[r2SCAN, for the best-conducting or the mean polarisation] Ac4AsS3 in C2/m: energy of the lowest plasmon for the best-conducting or the mean polarisation = 2.10 eV
[r2SCAN+rVV10] Li3CuO2F2 in C2/m: formation energy = -2.2 eV/atom
[r2SCAN meta-GGA] Ag2CdGeS4 in No. 121: magnetic moment = 0.0 μB/atom
[r2SCAN+rVV10] Bi4CuSnIr7Se11(01-12) slab in No. 146 (remark: may be polar): surface energy = 1.2 J/m2